DFT results

rhombohedral Rb$_4$BaSb$_2$ (R$\bar{3}$m) / DFT-HSE06 / calculated band-gap energy 1.18 eV
AgCdAl8 (P3m1) / DFT-PBEsol / calculated band-gap energy 0.00 eV
orthorhombic titanium(IV) oxide (Pmmn) / DD-r²SCANH / calculated band-gap energy 5.09 eV [experiment: TiO2 (phase not stated): band gap = 3.2 eV]
vysotskite (PdS) (P42/m) / DFT-HSE06 / calculated band-gap energy 0.85 eV [experiment: band gap = 1.6 eV]
triclinic RbInSi$_2$S$_6$ (P1) / DFT-HSE06 / calculated band-gap energy 4.07 eV
cubic Li$_6$Co$_7$Al$_{16}$ (Fm$\bar{3}$m) / DFT-PBEsol / calculated band-gap energy 0.00 eV
trigonal LaCuZnP$_2$ (P3m1) / DFT-HSE06 / calculated band-gap energy 0.49 eV
trigonal CsAgPbF$_6$ (P312) / DFT-r2SCAN / calculated band-gap energy 1.64 eV